First-principles data

At the GGA-PBEsol level, KBiSe2 (space group P4/mbm) shows an enthalpy of formation of -0.50 eV/atom.
At the r²SCAN level, Cu3Ti (space group Pmmn) shows an enthalpy of formation of -0.10 eV/atom.
According to GGA-PBEsol, BaLiZnAl (space group R3m, no. 160) has an enthalpy of formation of -0.19 eV/atom.
At the mBEEF level, MoFeB2 (space group Pnma, no. 62) (remark: doubtful: it includes the strain energy of another functional's geometry) shows an enthalpy of formation of -0.20 eV/atom.